DFT results

According to r²SCAN, ScZr$_2$N$_3$ (P4/nmm) has a shear modulus of 169 GPa and a Young's modulus of 413 GPa.
At the PBEsol level, Lu$_2$Sc$_3$Ge$_3$ (P6$_3$/mcm) shows a shear modulus of 62 GPa and a Young's modulus of 150 GPa.
According to r²SCAN, ThPt$_2$B$_2$C (I4/mmm) has a shear modulus of 101 GPa and a Young's modulus of 264 GPa.
According to r²SCAN+rVV10, CdSe$_2$ (Pnnm) has a shear modulus of 17 GPa and a Young's modulus of 47 GPa.
According to r²SCAN, RbBiO2 (C2/c) has a shear modulus of 16 GPa and a Young's modulus of 39 GPa.
At the r²SCAN level, ScTc$_2$SiC (Cmcm) shows a shear modulus of 77 GPa and a Young's modulus of 203 GPa.
At the r²SCAN+U level, UWO$_6$ (P2$_1$) shows a shear modulus of 57 GPa and a Young's modulus of 124 GPa.
At the r²SCAN level, Cs$_3$SrSiS$_4$I (P2$_1$) shows a shear modulus of 7 GPa and a Young's modulus of 16 GPa.